DFT results

1. In(OH)3 (R-3): r²SCAN net moment 0.00 μB per atom
2. hexagonal YPt2Sn (P63/mmc, hexagonal): r²SCAN net moment 0.00 μB per atom
3. sulvanite Cu3NbSe4 (P-43m): r²SCAN+rVV10 net moment 0.00 μB per atom
4. hexagonal Nb3V2Si3 (P63/mcm, hexagonal): r²SCAN net moment 0.00 μB per atom
5. FeOCl (P-3m1): r²SCAN+rVV10 net moment 0.00 μB per atom
6. tetragonal Nd8CdS9F8 (I4/mmm, tetragonal): r²SCAN (remark: 4f moments left out) net moment 0.00 μB per atom
7. HgW2Te4 (Pm): vdW-DF3-opt2 net moment 0.00 μB per atom
8. orthorhombic HfCu2Si2 (Immm, orthorhombic): r²SCAN net moment 0.00 μB per atom
9. tetragonal RbGaO (I-4m2, tetragonal): r²SCAN net moment 0.00 μB per atom
10. B2AsP (R3m): r²SCAN+rVV10 net moment 0.00 μB per atom
11. Cs2NaTlF6 (Fm-3m): optB86b-vdW net moment 0.00 μB per atom
12. tetragonal ThCu2Sn2 (P4/nmm, tetragonal): r²SCAN net moment 0.00 μB per atom
13. monoclinic Pb2CdUO6 (P21/c, monoclinic): r²SCAN net moment 0.00 μB per atom
14. orthorhombic CaAu2 (Imma, orthorhombic): r²SCAN+rVV10 net moment 0.00 μB per atom
15. tetragonal LaMg2PdSi (I4/mmm, tetragonal): r²SCAN net moment 0.06 μB per atom
16. triclinic CrTiO5 (P-1, triclinic): r²SCAN+rVV10 net moment 0.00 μB per atom
17. tetragonal K2ZrBr2Cl4 (P4/mnc, tetragonal): r²SCAN+rVV10 net moment 0.00 μB per atom
18. orthorhombic gadolinium oxide chloride (Pmmn, orthorhombic): r²SCAN+rVV10 net moment 0.00 μB per atom
19. orthorhombic ThTeBr2 (Cmc21, orthorhombic): r²SCAN+rVV10 net moment 0.00 μB per atom
20. tetragonal Ir2B2O (I4/mmm, tetragonal): GGA-PBE net moment 0.00 μB per atom
21. β-PbO2 (P42/mnm): r²SCAN+rVV10 net moment 0.00 μB per atom
22. monoclinic NaScGaF7 (C2, monoclinic): r²SCAN net moment 0.00 μB per atom
23. L12 ScIr3 (Pm-3m): GGA-PBE net moment 0.00 μB per atom
24. MgCd2I6 (P-31m): r²SCAN+rVV10 net moment 0.00 μB per atom